Computed values

r2SCAN on r2SCAN+rVV10 geometries run on hydroxylated anatase TiO2(001), with 4.7 terminal OH per nm², surface Ti atom (bonded to 5 O, and to N of the adsorbate; 1.5 Å below the adsorbate-free surface's top heavy atom) beside the adsorbed product of the step O-H* + O-Ti(NMe2)3* → (O)2Ti(NMe2)2* + HNMe2 (earlier: Ti(NMe2)4 binds at O-H and loses NMe2 as HNMe2), coverage 0.78 per nm² (remark: the real surface's full reconstruction is left out; the product may have lower forms; less sure, as electrons probably drifted into a level that the hole pulls down) finished: Q_Bader of Ti (final state, incl. core-hole charge) = 2.06 e
r2SCAN on r2SCAN+rVV10 geometries run on bare C54-TiSi2(001), surface Ti atom (bonded to 8 Si, and to F of the adsorbate; 0.1 Å above the adsorbate-free surface's top heavy atom) beside intact adsorbed MoF6, coverage 0.64 per nm² (remark: the thin slab distorts; the surface is metastable, as it has a lower form; partly dissociated, with a bond stretched by over 18%; at best metastable, as a reacted form is lower; a bond of the surface opens) finished: ground-state QTAIM charge of Ti = 1.41 e, Q_Bader of Ti (final state, incl. core-hole charge) = 1.01 e
r2SCAN on r2SCAN+rVV10 geometries run on bare, unpassivated (100) TiN, surface Ti atom (bonded to 5 N, and to O of the adsorbate; 0.1 Å above the adsorbate-free surface's top heavy atom; one of 2 alike) beside the adsorbed product of the step MoO2Cl* → MoO2* + Cl* (earlier: MoO2Cl2 dissociates at its bond to Cl), adsorbate coverage of 0.86 per nm² (remark: the product may have lower forms) finished: ground-state QTAIM charge of Ti = 1.94 e, Q_Bader of Ti (final state, incl. core-hole charge) = 1.56 e